compound & symmetry & system & theory & remark & result \\
\hline
molybdenum & #229 & bound vacancy–boron pair, B coordinated by 13 Mo & r2SCAN meta-GGA & rough, from a coarse k-mesh & relaxation volume -6.7 Å³ \\
wurtzite GaN & P63mc & Al on Ga's site, in its lowest form at each charge & HSE06 hybrid DFT & not checked against measurements & relaxation volume (charge 0) -2.0 Å³; slope of the formation energy with tensile biaxial strain in the (001) plane (charge 0) 35 meV/%; slope of the formation energy with tensile strain under uniaxial stress along [100] (charge 0) 12 meV/% \\
C54 TiSi2 & Fddd & Ge on Si's site next to a vacancy of Si, in the lowest form on its migration path & RPBE & a rival form or path lies close; not checked against measurements & relaxation volume 2.1 Å³ \\
B2 ruthenium aluminide & - & In substitutional on Al (InAl) & DFT (PBEsol) & not checked against measurements & relaxation volume 6.6 Å³; slope of the formation energy with tensile biaxial strain in the (001) plane -95 meV/%; slope of the formation energy with tensile strain under uniaxial stress along [100] -32 meV/% \\
HZO & #7 & W substitutional on Hf next to the Zr vacancy (WHf–VZr), atomically ordered alloy, global-minimum geometry for each charge state q & DD-r²SCAN & not checked against measurements & relaxation volume (charge -2, Fermi level at the valence band top) 5.4 Å³; relaxation volume (charge -2, Fermi level at the conduction band bottom) 1.1 Å³; slope of the formation energy with tensile biaxial strain in the (001) plane (charge -2, Fermi level at the valence band top) -63 meV/%; slope of the formation energy with tensile strain under uniaxial stress along [100] (charge -2, Fermi level at the valence band top) -25 meV/% \\
iridium monosilicide & #62 & Si-on-Ir antisite (SiIr) & r2SCAN meta-GGA & the crystal distorts easily, so it may depend on the cell; may depend on the cell's size & relaxation volume (192-site supercell) 2.1 Å³; distance from the defect atom to the nearest Si atom 2.46 Å; displacement of the Si defect atom from the center of its site 0.36 Å; Bader charge of the Si defect atom 0.66 e \\
hexagonal close-packed ruthenium & - & substitutional Ta impurity next to a Ru vacancy (TaRu–VRu), in the lowest-energy configuration along its migration path & DFT (PBEsol) & a rival form or path lies close; this method missed its lab check & relaxation volume -0.3 Å³ \\
dinickel silicide & #62 & interstitial C atom (C$_{\mathrm{i}}$) & r2SCAN meta-GGA & - & relaxation volume (192-site supercell) 9.2 Å³; distance from the defect atom to the nearest Si atom 1.82 Å; Bader charge of the C defect atom -2.02 e \\
bixbyite indium oxide & - & N substitutional on O next to a N substitutional on O (NO–NO), lowest-energy configuration for each charge state & r2SCAN meta-GGA & not checked against measurements & relaxation volume (charge +1, Fermi level at the valence band top) 4.2 Å³; relaxation volume (charge +1, Fermi level at the conduction band bottom) 9.6 Å³ \\
cobalt monosilicide & #198 & migration of the O interstitial, rate-limiting transition state for 3D diffusion, O with 2 Si and 1 Co neighbors & r2SCAN meta-GGA & rough, from a coarse k-mesh & relaxation volume 11.5 Å³ \\
zinc-blende SiGe & - & Ir substitutional on Si (IrSi), atomically ordered alloy, global-minimum geometry for each charge state q & r2SCAN meta-GGA & not checked against measurements & relaxation volume (charge +1, Fermi level at the valence band top) 0.1 Å³; relaxation volume (charge +1, Fermi level at the conduction band bottom) -2.8 Å³; slope of the formation energy with tensile biaxial strain in the (001) plane (charge +1, Fermi level at the valence band top) 0 meV/%; slope of the formation energy with tensile strain under uniaxial stress along [110] (charge +1, Fermi level at the valence band top) 0 meV/% \\
monoclinic ZrO2 & P21/c & interstitial F, in its lowest form at each charge & HSE06 hybrid DFT & not checked against measurements & relaxation volume (charge -1, Fermi level at the valence band top) 2.0 Å³; relaxation volume (charge -1, Fermi level at the conduction band bottom) 2.6 Å³; slope of the formation energy with tensile biaxial strain in the (001) plane (charge -1, Fermi level at the valence band top) -28 meV/%; slope of the formation energy with tensile strain under uniaxial stress along [100] (charge -1, Fermi level at the valence band top) -5 meV/% \\
rhodium aluminide & #221 & interstitial C atom (C$_{\mathrm{i}}$) & r2SCAN meta-GGA & - & relaxation volume (216-site supercell) 11.8 Å³; distance from the defect atom to the nearest Al atom 1.85 Å; Bader charge of the C defect atom -1.77 e \\
CuAl & #12 & Cu-on-Al antisite (CuAl), Al(2d) site, cell angle β = 125° & r2SCAN meta-GGA & - & relaxation volume (240-site supercell) -3.2 Å³; distance from the defect atom to the nearest Cu atom 2.40 Å; Bader charge of the Cu defect atom -0.35 e \\
boron nitride & #216 & Mn substitutional on B (MnB), lowest-energy configuration for each charge state & DD-r²SCAN & the spin is unsure; not checked against measurements & relaxation volume (charge +1, Fermi level at the valence band top) 8.3 Å³; relaxation volume (charge +1, Fermi level at the conduction band bottom) 8.9 Å³; slope of the formation energy with tensile biaxial strain in the (001) plane (charge +1, Fermi level at the valence band top, minimum over orientations) -350 meV/%; slope of the formation energy with tensile biaxial strain in the (001) plane (charge +1, Fermi level at the valence band top, maximum over orientations) -301 meV/%; slope of the formation energy with tensile strain under uniaxial stress along [110] (charge +1, Fermi level at the valence band top, minimum over orientations) -177 meV/%; slope of the formation energy with tensile strain under uniaxial stress along [110] (charge +1, Fermi level at the valence band top, maximum over orientations) -152 meV/% \\
4H-silicon carbide & - & interstitial Rh atom (Rh$_{\mathrm{i}}$), lowest-energy configuration for each charge state & r2SCAN meta-GGA & not checked against measurements & relaxation volume (charge 0) 18.5 Å³; slope of the formation energy with tensile biaxial strain in the (001) plane (charge 0) -515 meV/%; slope of the formation energy with tensile strain under uniaxial stress along [100] (charge 0, minimum over orientations) -227 meV/%; slope of the formation energy with tensile strain under uniaxial stress along [100] (charge 0, maximum over orientations) -164 meV/% \\